First-principles data

compound & functional & result \\
\hline
P63/mmc Ti2AlC(0001) on F-43m AlSb(110) & r2SCAN+rVV10 & shortest distance across 2.61 Å; interface dipole 0.45 eV \\
Fm$\bar{3}$m PrH$_2$(111) on Fm$\bar{3}$m AgCl(111) & r2SCAN+rVV10 & shortest distance across 1.85 Å; interface dipole -1.47 eV \\
Fm$\bar{3}$m CoSi$_2$(110) on Cmc2$_1$ Al$_4$CO$_4$(110) & r2SCAN+rVV10 & shortest distance across 1.70 Å; interface dipole 0.67 eV \\
R32 Ni$_3$S$_2$(01$\bar{1}$2) on Ima2 Sr$_2$In$_2$O$_5$(100) & r2SCAN+rVV10 & shortest distance across 1.82 Å \\
Pm$\bar{3}$m HoTl(110) on I$\bar{4}$2d SiO$_2$(110) & r2SCAN+rVV10 & shortest distance across 2.07 Å \\
Cmcm Nb$_2$B$_3$(010) on Cc BiScO$_3$(010) & r2SCAN+rVV10 & shortest distance across 2.00 Å \\
P6$_3$/mmc Hf(10$\bar{1}$1) on I4$_1$/amd HfSiO$_4$(100) & r2SCAN+rVV10 & shortest distance across 2.10 Å; interface dipole 0.12 eV \\
P6$_3$/mmc C(0001) on P$\bar{3}$c1 Mg$_4$Ta$_2$O$_9$(0001) & r2SCAN+rVV10 & shortest distance across 2.72 Å; interface dipole -0.42 eV \\
P6$_3$/mmc Zr$_2$InN(0001) on Fm$\bar{3}$m PbS(111) & r2SCAN+rVV10 & shortest distance across 2.54 Å; interface dipole 0.99 eV \\
I4/m Ti$_4$O$_5$(100) on R$\bar{3}$m SmSI(0001) & r2SCAN+rVV10 & shortest distance across 2.82 Å; interface dipole -0.74 eV \\
P$\bar{3}$1c Ti$_3$O(0001) on R3m InSe(0001) & r2SCAN+rVV10 & shortest distance across 2.45 Å; interface dipole -0.65 eV \\
P4mm BaTiO$_3$(100) on P$\bar{4}$3m Cu$_3$VSe$_4$(100) & r2SCAN+rVV10 & shortest distance across 1.97 Å \\
Fm$\bar{3}$m NiSi$_2$(111) on P6$_3$/mmc SrAgP(0001) & r2SCAN+rVV10 & shortest distance across 2.27 Å; interface dipole 0.17 eV \\
P6$_3$/mmc RhTe(10$\bar{1}$1) on P$\bar{1}$ HfZrO$_4$(001) [baddeleyite (001)] & r2SCAN+rVV10 & shortest distance across 2.20 Å; interface dipole 0.07 eV \\
I4/mcm CuAl$_2$(101) on Pna2$_1$ MgSiN$_2$(100) & r2SCAN+rVV10 & shortest distance across 1.85 Å; interface dipole 0.71 eV \\
Pm$\bar{3}$m SmRh(110) on I23 Bi$_{12}$GeO$_{20}$(110) & r2SCAN+rVV10 & shortest distance across 1.97 Å; interface dipole -0.50 eV \\